Simulation summary

With r²SCAN+rVV10, we obtain for a Ge dangling bond back-bonded to three O atoms near the GeO2/Ge(001) interface (3.7 Å into the amorphous GeO2 from interface 2, total charge 0, reaction: Ge• + H2 → Ge-H + H) (remark: one path at one site in one model; not checked against measurements) a forward barrier of 1.19 eV, a reverse barrier of 0.12 eV and a reaction energy (final less initial state) of 1.07 eV. Calculations on V_O defect in the interface region of Si4O5N2 on Si(001) (0.3 Å into the amorphous Si4O5N2 from interface 1, total charge 0, reaction: Si-Si + HCl → Si-Cl + H-Si) with RPBE (remark: one path at one site in one model; not checked against measurements) yield a forward barrier of 1.93 eV, a reverse barrier of 1.45 eV and a reaction energy (final less initial state) of 0.48 eV. Calculations on an O vacancy near the interface of amorphous HfO2 on amorphous InGaZn4O7 (6.7 Å into the amorphous InGaZn4O7 from interface 1, total charge 0, reaction: the O vacancy + H2 → 2 H on its cations) with r²SCAN+rVV10 (remark: one path at one site in one model; not checked against measurements) yield a forward barrier of 1.48 eV, a reverse barrier of 0.70 eV and a reaction energy (final less initial state) of 0.79 eV. Calculations on a regular Zn-O bond near the interface of amorphous HfO2 on amorphous In3GaZn2O8 (0.9 Å into the amorphous HfO2 from interface 1, total charge 0, reaction: among the atoms of Zn-O + HF, a step that breaks O-H and Hf-O and forms Zn-O, O-Hf and O-H) with HSE06 (remark: one path at one site in one model; a more direct path may be much lower; more than one step, with one saddle converged; not checked against measurements) yield a forward barrier of 1.19 eV and a reverse barrier of 1.77 eV.